Within optB88-vdW//r2SCAN+rVV10, SiCl4 adsorbed on dried a-SiO2 substrate with strained Si exposed at the surface and free OH at 1.4 groups/nm² (in-plane cell area 1.45 nm²) (remark: not checked against measurements; one patch of a glass that a learned potential made; the slab has a lower form) is found to have an adsorption energy of the intact molecule, negative when bound of -0.73 eV.
Hf(NO3)4 adsorbed on a full inhibitor layer of acetic acid (bound by AcOH → C2H3O2* + ½ H2; 7.4 per nm²) on bare W(110) (1.48 nm² cell) was studied in rev-vdW-DF2//r2SCAN+rVV10 (remark: not checked against measurements; its electronic state is in doubt; the adsorbed precursor is ionized, so this holds only at about one per cell), where its adsorption energy of the intact molecule, negative when bound equals -0.89 eV.
Within optB88-vdW//r2SCAN+rVV10, H2O adsorbed on a full inhibitor layer of acetylacetone (enol) (bound by Hacac + OH* → C5H7O2* + H2O; 3.3 per nm²) on amorphous HfO2 surface with an OH density of 6.7 nm⁻² (in-plane cell area 1.19 nm²) (remark: r2SCAN+rVV10 missed its lab check on layers' densities and losses; one patch of a glass that a learned potential made) is found to have an adsorption energy of the intact molecule, negative when bound of -0.89 eV.
Bis(tert-butylimido)bis(dimethylamido)molybdenum adsorbed on a full inhibitor layer of butanal (bound by butanal → C4H8O*; 0.9 per nm²) on amorphous Si3N4 surface with 4.3 NH2 nm⁻² and 4.3 NH nm⁻² (in-plane cell area 1.16 nm²) was studied in ωB97M-V//r2SCAN+rVV10 (remark: not checked against measurements; crowded by its periodic images; one patch of a glass that a learned potential made; the slab has a lower form), where its adsorption energy of the intact molecule, negative when bound equals -1.40 eV.
Dicarbonyl(methylcyclopentadienyl)(nitrosyl)molybdenum adsorbed on bare TiN(100) slab (in-plane cell area 1.16 nm²) was studied in rev-vdW-DF2//r2SCAN+rVV10 (remark: not checked against measurements), where its adsorption energy of the intact molecule, negative when bound equals -2.28 eV.
Bis(ethylbenzene)molybdenum adsorbed on a full inhibitor layer of (dimethylamino)trimethylsilane (bound by SiMe3(NMe2) → SiC5H14N* + ½ H2; 2.0 per nm²) on bare molybdenum(110) (in-plane cell area 1.54 nm²) was studied in rev-vdW-DF2//r2SCAN+rVV10 (remark: not checked against measurements; a structure isn't fully relaxed), where its adsorption energy of the intact molecule, negative when bound equals -0.64 eV.
Within HSE06-D3(BJ)//r2SCAN+rVV10, bis(ethylcyclopentadienyl)ruthenium adsorbed on a full inhibitor layer of butanethiol (bound by BuSH + OH* → C4H9S* + H2O; 5.7 per nm²) on wurtzite CoO(0001) with 5.7 bridging OH per nm² (a model of cobalt's native oxide) (1.40 nm² cell) (remark: not checked against measurements) is found to have an adsorption energy of the intact molecule, negative when bound of -0.47 eV.
RuO4 adsorbed on a full inhibitor layer of pivalic acid (bound by tBuCOOH → C5H9O2* + ½ H2; 3.8 per nm²), less one molecule per cell, on bare ruthenium(0001) (in-plane cell area 1.57 nm²) was studied in rev-vdW-DF2//r2SCAN+rVV10 (remark: not checked against measurements; the inhibitors move aside, over an unknown barrier), where its adsorption energy of the intact molecule, negative when bound equals -4.02 eV.